DFT results

rev-vdW-DF2 run on adlayer of SiH3 on the Si-terminated (10-12) surface of TaSi2, in-plane cell area 1.53 nm² (remark: not checked against measurements; at best metastable in rev-vdW-DF2) finished: mean reaction energy per adsorbate for forming the adlayer from SiH4(g) and H2(g), at 6.5 nm⁻² = -0.67 eV
HSE06 on r2SCAN geometries run on a-InGaZnO (In:Ga:Zn = 4:2:3), In atom (bonded to 6 O; 2.72 Å from the defect) at an O vacancy holding one H (charge -1; as H on metal; the missing O was bonded to 1 In, 1 Ga and 2 Zn; nearest metals In at 1.4 Å, In at 2.1 Å, In at 2.1 Å, Zn at 3.0 Å and Ga at 3.4 Å) (remark: such values missed their lab check, which had only other elements; a learned potential made the glass; metals trap two of the electrons, and in HSE06 such forms are almost never as stable as charge +1; the sign means little, as η is near 1) finished: quadrupole coupling constant C_Q of ¹¹⁵In = -148 MHz
HSE06 on r2SCAN geometries run on amorphous In-Ga oxide (In:Ga = 1:5), Ga atom (bonded to 5 O; 3.97 Å from the defect) at an O vacancy holding one H (charge -1; as H on metal; the missing O was bonded to 3 Ga; nearest metals Ga at 1.6 Å, In at 1.8 Å, Ga at 2.1 Å, Ga at 3.1 Å and Ga at 3.4 Å) (remark: such values missed their lab check; a learned potential made the glass; metals trap two of the electrons, and in HSE06 such forms are almost never as stable as charge +1) finished: ⁷¹Ga C_Q = 18.5 MHz
transition-state theory on r2SCAN+rVV10 run on clean Pt(111) surface, reaction Ru(tmm)(CO)3 → Ru(tmm)(CO)2* + CO* (Ru(tmm)(CO)3 = tricarbonyl(trimethylenemethane)ruthenium) at a full inhibitor layer of bis(dimethylamino)dimethylsilane (bound by SiMe2(NMe2)2 → SiC6H17N2* + ½ H2; 1.2 per nm²), in-plane cell area 1.67 nm², pressure of the gas 10 Pa (remark: not checked against measurements; with estimated vibrations) finished: Arrhenius E_a of the reaction from the adsorbed state at 250 °C = 0.05 eV, log10 of the pre-exponential factor for the reaction from the adsorbed state in s⁻¹ at 250 °C = 13.1, log10 of the rate constant from the adsorbed state in s⁻¹ at 250 °C = 12.6, log10(k_−1/s⁻¹) for the reverse step at 250 °C = 3.1, log10 of the reactive sticking coefficient at 250 °C = 0.0
r2SCAN run on interstitial O at the Σ5 (310)[001] symmetric tilt grain boundary in CsCl-type RhAl, one solute atom per 0.84 nm² (remark: not checked against measurements) finished: free-surface minus interface segregation energy per solute atom (Rice-Wang, negative = embrittling), with the solute at its as-cleaved surface site = -0.44 eV, change in work of separation per unit area (solute left in its as-cleaved position) = -0.08 J/m2, E_seg^FS of an interstitial solute from bulk RhAl, solute kept at its as-cleaved position (negative = bound) = -3.44 eV
r2SCAN run on Gd-doped polar orthorhombic ZrO2 (Pca2₁) with Gd on 6.25% of cation sites and charge-compensating vacancies on 1.56% of O sites, Zr30Gd2O63 SQS (one configuration), (111) film strained biaxially by +2%, collective polarization reversal with role reversal of polar and spacer layers (remark: not checked against measurements) finished: barrier height for polarization switching = 9.7 meV per formula unit, energy of the switched state relative to the initial state, with the dopant sites unchanged = -5.6 meV per formula unit, P_sp (half the switching charge along c) = 39.6 μC cm⁻²
r2SCAN on r2SCAN+rVV10 geometries run on bare, unpassivated amorphous HfO2, surface O atom (bonded to 4 Hf; 2.2 Å below the surface's top heavy atom) (remark: one small patch, and a learned potential made the glass) finished: Bader effective charge of oxygen in the ground state = -1.36 e, Bader charge of O with the core hole (hole charge included) = -0.83 e
ωB97M-V//ωB97X-D3(BJ) run on SbH2⁺ formation from gas-phase SbH2Br (e⁻ + SbH2Br → SbH2⁺ + Br + 2e⁻) (remark: not checked against measurements) finished: 0 K thermochemical limit for the reaction = 11.23 eV
r2SCAN run on (30-34) twin boundary of WC-structured MoP (remark: not checked against measurements) finished: separation energy = 3.16 J/m2
r2SCAN+rVV10 run on vacuum-separated ZrO2 (111) slab containing 2 cation planes and constructed from the non-centrosymmetric orthorhombic structure (space group Pca2_1), P_s along c, 1 × (F⁻ adsorbed on the + face, F replacing O on the − face) per cell of area 46 Å² (remark: not checked against measurements; the k-mesh can miss a band edge) finished: ionization energy I at the face with positive polarization charge = 7.58 eV, IP (P⁻ surface) = 7.02 eV, E_ea (positively polarised face) = 3.35 eV, electron affinity of the negative polar surface = 2.79 eV, computed band gap (counting any surface states) = 4.23 eV
r2SCAN + transition-state theory with r2SCAN vibrations run on Al vacancy on Al-terminated D023 Al3Zr(110), bulk-terminated, minimum-surface-energy termination (remark: this method missed its lab check on pure metals' adatoms) finished: log10 of the surface-defect hopping diffusivity in cm²/s at 300 °C, transverse to [-110] = -12.8, log10 [δ_sD_s (cm³/s)] across [-110], 100 °C, stoichiometric compound = -36.1, log10 [δ_sD_s (cm³/s)] across [-110], 300 °C, stoichiometric compound = -26.7, log10 [δ_sD_s (cm³/s)] across [-110], 400 °C, stoichiometric compound = -24.1
r2SCAN on r2SCAN+rVV10 geometries run on clean (0001) surface of β-Si3N4, O atom (in CH3O; bonded to C, and to Si of the surface) of reacted MeOH (split into CH3O (on Si) and H (on N)), adsorption density 0.67 nm⁻² (remark: the surface is metastable, as it has a lower form; other products may be lower) finished: Bader effective charge of oxygen in the ground state = -1.41 e, Bader charge of O with the core hole (hole charge included) = -0.79 e, Bader electron gain ΔN of the adsorbate in response to core ionization (overestimates the transferred charge) = 0.19
r2SCAN run on fluorine interstitial (F_i) in amorphous In-Zn oxide with In:Zn = 1:3, site where it relaxes to a fluoride ion in the -1 charge state, F coordinated to two Zn (2.05, 2.05 Å) and one In (2.19 Å), Fermi level at the CBM, referenced to ½F2 (remark: a learned potential made the glass; not checked against measurements; one site in one model) finished: defect formation energy, q = -1 = -2.62 eV
r2SCAN+rVV10 run on m-HfO2 (space group P21/c) with substitutional Nb at 3.12% of cation sites and N at 1.56% of anion sites, fully relaxed Hf31NbO63N supercell, one special quasi-random structure finished: average clamped static dielectric constant = 17.8, smallest principal component of the clamped static dielectric tensor = 14.4, intermediate principal value of the clamped static dielectric tensor = 18.8, highest principal component of the static clamped-strain permittivity = 20.3
HSE06 on r2SCAN geometries run on amorphous InGaZnO4 of low density (4.75 g/cm³), O atom (bonded to 2 In and 1 Ga at 1.86 to 2.05 Å), defect-free, quenched sample 7 (remark: such values missed their lab check; a learned potential made the glass) finished: electric quadrupole coupling constant C_Q of the O-17 nucleus = 5.87 MHz
optB88-vdW//rev-vdW-DF2 run on AlH3Br adsorbed on Al/Sc-terminated Al3Sc(111) (remark: the same calculation in rev-vdW-DF2 missed its lab check; some starts fell apart, so it may be short-lived) finished: formation energy w.r.t. Al(s) + HBr(g) + H2(g) = -2.15 eV
HSE06 run on V_O + H near the interface of a-SiO2 on a-InGaZnO4 (model 2), z = 0.5 Å into amorphous SiO2, with z = 0 at interface 2 (remark: one site in one model; includes a wider rearrangement of the stack; the passivant doesn't stay bonded at the defect; its depth differs with its charge; not checked against measurements) finished: binding energy E_b referenced to an isolated H atom, positive for a bound state, for the Fermi level at the valence band maximum of amorphous InGaZnO4 = 5.33 eV, H binding energy with E_F at midgap of a-InGaZnO4 (free-atom reference, positive = bound) = 4.02 eV
ωB97M-V//r2SCAN+rVV10 run on clean mixed-dimer InP(001)-(2×4) surface, reaction PH2C(CH3)3(g) → PHC(CH3)3* + H* (dissociative adsorption; PHC(CH3)3 goes to the In atom and H to the P atom) at the two atoms of one dimer (bare In and bare P), A = 2.77 nm² per surface cell (remark: not checked against measurements) finished: energy of adsorption before reaction, with negative values for bound states = -1.04 eV, energy of the product relative to the separated reactants = -0.91 eV
r2SCAN+rVV10//rev-vdW-DF2 run on CHNH2_ad → CHNH_ad + H_ad on Al-terminated γ-TiAl (110) (remark: the same calculation in rev-vdW-DF2 missed its lab check; the slab's lower magnetic state isn't used) finished: E_a from the adsorbed reactant = 0.99 eV
transition-state theory on HSE06-D3(BJ)//r2SCAN+rVV10 run on amorphous TiO2 with 4.1 OH per nm², tricarbonyl(trimethylenemethane)ruthenium adsorbed on a full inhibitor layer of 3-hexyne (bound by hexyne + H* → C6H11*; 2.7 per nm²), less one molecule per cell,, 1.46 nm² cell (remark: not checked against measurements; one patch of a glass that a learned potential made; with estimated vibrations) finished: Arrhenius E_des for intact molecular desorption at 250 °C = 0.63 eV, log10 of the rate coefficient for molecular desorption in s⁻¹ at 150 °C = 10.1, log10 of the rate coefficient for molecular desorption in s⁻¹ at 250 °C = 11.5, log10 of the rate coefficient for molecular desorption in s⁻¹ at 350 °C = 12.5
rev-vdW-DF2//r2SCAN+rVV10 run on clean Ru(0001) surface, reaction AlMe3 → C3H8Al* + H* (by C-H scission; AlMe3 = trimethylaluminium) at a full inhibitor layer of bis(dimethylamino)dimethylsilane (bound by SiMe2(NMe2)2 → SiC6H17N2* + ½ H2; 1.9 per nm²), A = 1.57 nm² per cell (remark: not checked against measurements; an unconfirmed saddle; other bonds change too; the inhibitors move aside, over an unknown barrier) finished: ΔE_TS (vs. separated reactants) = -0.54 eV, activation barrier relative to the adsorbed state = 0.39 eV, TS energy on the inhibited surface relative to that on the uninhibited surface, each at its best site = 0.75 eV
ωB97X-D3(BJ) run on gas-phase reaction HfCpCl3 + Si(OOH)(OSiH3)3 → Hf(OOSi(OSiH3)3)Cl3 + CpH, second reactant: a molecular model of a hydroperoxide; surface modeled: silica (remark: the new group bends back onto the metal, which a surface may not allow) finished: 298 K reaction entropy at 1 bar = -52.0 J/(mol K), ZPE contribution to the enthalpy of reaction = -3.1 kJ mol⁻¹
r2SCAN+rVV10 run on SiN:H (Si-rich, amorphous, H content 13 at.%, model Si52N56H16), reaction Si-N + HF → Si-F + H-N of one molecule with one Si-N bond, at one 1.71 Å bond picked as typical, with the attacked Si bonded to 1 H and 3 N, and the leaving N to 3 Si at angles of 115° and 118° to the bond, at the transition state (remark: the glass is a bond-switching model; the attacked bond doesn't fully break) finished: atoms-in-molecules (AIM) charge on the Si undergoing attack = 2.98 e, net Bader charge on the departing N = -2.12 e, partial charge (Bader) on the molecule's F = -0.83 e, Bader charge on the transferred H atom = 0.52 e
DD-PBE0 run on O vacancy holding two H in amorphous Ga-Zn oxide (Ga:Zn = 1:5), average over sites (remark: a learned potential made the glass; not checked against measurements) finished: smallest activation energy for an elementary H jump between metal cations, charge state 0 = 0.70 eV, lowest single-step barrier from two metal-bound H atoms to one metal-bound H and a hydroxyl in charge state 0 = 2.03 eV, lowest single-step barrier for H2 formation from two metal-bound H atoms in charge state 0 = 1.97 eV
optB88-vdW//rev-vdW-DF2 run on elementary step CH3C(CH2)(CH3)N* + * → CH3C(CH3)N* + CH2* on W(110) (remark: the same calculation in rev-vdW-DF2 missed its lab check) finished: E_a from the adsorbed reactant = 0.59 eV
a mean-field microkinetic model on RPBE//rev-vdW-DF2 (worse than guessing on published processes) run on two-step (AB) thermal ALD of Mo on single-crystal Mo(110), A = MoO2F2, B = CH3CH2OH, doses: 10 Pa for 2 s then 100 Pa for 10 s, with 5 s purges (remark: this model missed its lab check; saturation is unsure, as dense layers rebuild the surface; no growth of Mo; that may be false, as this functional puts deposition too far uphill) finished: net number of Mo atoms deposited per unit area per cycle at 100 °C = 0.00 atoms/nm², net number of Mo atoms deposited per unit area per cycle at 200 °C = 0.00 atoms/nm², net number of Mo atoms deposited per unit area per cycle at 300 °C = 0.00 atoms/nm², net number of Mo atoms deposited per unit area per cycle at 400 °C = 0.00 atoms/nm²
scalar-relativistic r2SCAN run on two-atom system of uncharged H and Ga in free space, ΔE = E_pair − ΣE_atom, lowest electronic state identified (remark: not checked against measurements) finished: interatomic potential at 0.6 Å = 39.80 eV, interatomic potential at 0.7 Å = 23.82 eV, interatomic potential at 0.8 Å = 13.86 eV, interatomic potential at 0.9 Å = 7.512 eV, interatomic potential at 1 Å = 3.442 eV, interatomic potential at 1.1 Å = 0.839 eV
LDA run on rutile TiO2 with 1 Ti replaced by Al and 1 by Ta in a supercell of 8 formula units, most stable structure found, monoclinic Cm, (110) film epitaxially constrained to SnO2 (remark: not checked against measurements; functionals give different space groups; for one orientation of the dopants) finished: strain energy referenced to the fully relaxed, stress-free cell = 344.2 meV per formula unit, mean biaxial stress (negative if compressive) = 20.3 GPa, ε_in-plane imposed through the basal lattice constant (tensile strain positive) = 3.82 %, in-plane lattice-mismatch strain via c (negative if compressive) = 8.99 %
PBE0-D3(BJ)//ωB97X-D3(BJ) run on gaseous RhH2Cl, name: chlorodihydridorhodium (remark: not checked against measurements; a species has a lower, rearranged form) finished: VIE = 9.41 eV, E(neutral) − E(anion) with both at the neutral equilibrium geometry = 1.33 eV, EA_ad = 2.38 eV
r2SCAN with half a core hole run on amorphous In-Ga-Zn oxide (In:Ga:Zn = 1:3:6), O atom (neighbours Ga at 1.85 Å (which has 4 O), Zn at 1.93 Å (4 O), Zn at 1.99 Å (4 O), Zn at 2.13 Å (4 O)), defect-free, quenched sample 4, 1 eV broadening, energy scale calibrated to ZnO's measured peak (remark: such values missed their lab check; a learned potential made the glass) finished: O K-edge XANES onset energy at σ = 0.25 Mb = 532.94 eV, absorption-weighted mean photon energy ⟨E⟩ at the O K edge from 528 to 548 eV = 538.97 eV, O K-edge XAS peak position (1st of 2 peaks) = 535.4 eV, O K-edge absorption peak energy (2nd of 2 peaks) = 538.3 eV
PW6B95-D3(BJ)//ωB97X-D3(BJ) run on prereaction complex for the ligand exchange MoO2Cl2(g) + Al(C2H5)3(g) → MoO2(C2H5)Cl(g) + Al(C2H5)2Cl(g), multiplicity = 1 (remark: not checked against measurements) finished: H(298 K) − ΣH(free reactants, 298 K) = -58.8 kJ mol⁻¹
rev-vdW-DF2 run on bilayer of α-In2Se3 (fourfold side down) sliding from AbBcA BaAcB to AbBcA CbBaC stacking, site order: bottom to top, uppercase = anion (remark: not checked against measurements; rough, as the gap is nearly or fully closed; a layer's own planes slip at some shifts, so it may keep its form only by symmetry) finished: shift in the vacuum electrostatic potential step, Δ(V_above − V_below) = -36.7 mV, switchable P_2D (half the absolute change in vertical dipole per area) = 0.162 pC/m